r2SCAN+rVV10 run on amorphous Al2O3 with 7.2 OH/nm², band of the bend of OH bonded to Al (the lower in wavenumber of 2 such; one mode per cell), 1.1 nm² surface cell (remark: not checked against measurements; one small patch, and a learned potential made the glass; less sure, as it couples to atoms that were held) finished: IR intensity per cell from the dynamic dipole normal to the surface = 46 km/mol
HSE06 ΔSCF run on HfO2/nitrided SiO2/Si(001), Si atom (bonded to 2 O at 1.64 to 1.75 Å and 2 N at 1.68 to 1.69 Å; 1.1 Å into the amorphous SiO2 from the SiO2/HfO2 interface nearest the channel's lower face) in a stack (remark: atoms' shifts narrowly missed their lab check; one small model of the interface; the frozen core made Si's shifts 12% too large in test molecules; includes this model's interface dipole) finished: Si 2p core-electron binding energy shift (ΔCEBE), with the average inside the silicon set to zero = 3.00 eV
ωB97M-V//PBE0-D3(BJ) run on the gas-phase reaction GaCl3(AsH3) → GaCl3 + AsH3 (remark: this method missed its lab check) finished: bond dissociation enthalpy, ΔH_298 = 48.9 kJ/mol, Gibbs free energy of reaction at 298 K and 1 bar = 9 kJ/mol, Gibbs free energy of reaction at 500 K and 1 bar = -21 kJ/mol, Gibbs free energy of reaction at 700 K and 1 bar = -50 kJ/mol
r2SCAN+rVV10 run on organosilica glass (SiCOH) with Si:CH3 = 3:2 (model composition Si27C18O45H54), reaction Si-CH3 + HCl → Si-Cl + CH4 of one molecule with one Si-CH3 bond, at the saddle point for one representative bond, initial d(Si–C) = 1.84 Å, attacked Si bound to 3 O + 1 C, leaving C to 3 H + 1 Si, initial angles to the bond at C = 107°, 112°, 113° (remark: the glass is a bond-switching model) finished: net atomic charge on the attacked Si (Bader) = 3.16 e, net Bader charge on the departing C = -0.39 e, Bader charge on the Cl atom of the molecule = -0.72 e, net Bader charge on the transferring H = 0.04 e
r2SCAN+rVV10 run on 180° domain wall parallel to (31-40) in GaN (wurtzite, P6_3mc), IDB*, kink density 1 per 3.5 cells, wall displacement via kink migration, εxx = εyy = +4% with z along the polar axis (remark: not checked against measurements) finished: domain wall energy = 296.7 mJ/m², domain-wall sideways-motion barrier per unit area (entire wall advancing one step) = 115.4 mJ/m², zero-barrier field for rigid domain-wall motion at 0 K = 21 MV/cm, difference in polarization between the domains on either side of the wall = 240.5 μC cm⁻²
LAK on r2SCAN geometries run on amorphous InGaZnO_x (In/Ga/Zn molar ratio 4/2/3), O atom (bonded to 1 In, 1 Ga and 1 Zn; 3.57 Å from the defect) at an O vacancy (charge +2; the missing O was bonded to 1 In, 1 Ga and 1 Zn; nearest metals Zn at 2.2 Å, In at 2.2 Å, Ga at 2.3 Å, Zn at 3.3 Å and In at 3.4 Å) (remark: such values missed their lab check; a learned potential made the glass) finished: ¹⁷O quadrupole coupling constant (C_Q) = 2.53 MHz
RPBE run on interstitial oxygen impurity in an asymmetric Σ75 coincidence boundary of fcc rhodium, (3 -4 0)/(2 -11 10), 52.2°, site ranked 116 of 164 by stability with a machine-learned interatomic potential (1 = most stable), 0.92 solute atoms/nm² (remark: not checked against measurements) finished: segregation energy relative to the most stable bulk Rh site (negative = bound) = -0.38 eV
HISS run on N on O's site in amorphous InGaZnO4 of low density (4.75 g/cm³), at an O site originally bonded to Ga at 1.82 Å, In at 2.06 Å, In at 2.11 Å (remark: a learned potential made the glass; not checked against measurements, and a related check on crystals missed; one site in one model) finished: charge-state transition level (+/-) under the CBM = 1.03 eV, charge-state transition level (+/-) referenced to the VBM = 2.58 eV